Calculated properties

an O vacancy with added H and OH near the interface of SiO2 on Si0.75Ge0.25(001) strained to Si (0.3 Å into the Si0.75Ge0.25 from interface 1) was studied in r²SCAN (remark: one site in one model; a lower structure may be missing; not checked against measurements), where its passivation reaction energy (negative if exothermic) exchanging atoms with H2 molecules and O2 molecules at a Fermi level at mid-gap of Si0.75Ge0.25 equals -3.82 eV and its passivation reaction energy (negative if exothermic) from H2O (Fermi level at mid-gap of Si0.75Ge0.25) equals -1.34 eV.